Computed values

Within PET-OMat-S (machine-learned potential), EuTe (Fm-3m) (+2% uniaxial strain along [111], other dimensions held) is found to have an energy relative to the unstrained cell of 2.306 meV/atom and a uniaxial stress, positive in tension of 1.052 GPa. Cu₃Ni (I4/mmm) (+1% uniaxial deformation along [100]) was studied in MEAM (force field), where its energy relative to the unstrained cell equals 0.330 meV/atom and its uniaxial stress, positive in tension equals 0.924 GPa. Within MACE-MPA-0 (machine-learned potential), PdNiGe (P3m1) (under biaxial strain of -0.8% in the (0001) plane) is found to have an energy relative to the unstrained cell of 0.871 meV/atom and a mean in-plane stress, positive in tension of -1.221 GPa. Within PET-MAD-S 1.6+D3(BJ) (machine-learned potential), ordered MoSSe₀.₅Te₀.₅ (P3m1) (-2% uniaxial deformation along [11-20]) is found to have an energy relative to the unstrained cell of 4.333 meV/atom and a uniaxial stress, positive in tension of -3.496 GPa. Within PET-MAD-S 1.6 (machine-learned potential), tausonite (STO) (under biaxial strain of -0.75% in the (001) plane) is found to have an energy relative to the unstrained cell of 1.613 meV/atom and a mean in-plane stress, positive in tension of -2.911 GPa. ordered KTa₀.₅Nb₀.₅O₃ (Amm2) (under biaxial strain of -1.5% in the (001) plane) was studied in PBEsol, where its energy relative to the unstrained cell equals 7.795 meV/atom and its mean in-plane stress, positive in tension equals -6.304 GPa. Ruddlesden-Popper Sr₂HfO₄ (I4/mmm) (+2% strain along the [100] axis, no transverse cell relaxation) was studied in PET-OMAD-S (machine-learned potential), where its energy relative to the unstrained cell equals 4.738 meV/atom and its uniaxial stress, positive in tension equals 4.910 GPa. Cr₃Fe₃Ni₂C₂ (P-4m2) (-0.8% uniaxial deformation along [110]) was studied in PET-OMat-S (machine-learned potential), where its energy relative to the unstrained cell equals 0.417 meV/atom and its uniaxial stress, positive in tension equals -1.641 GPa.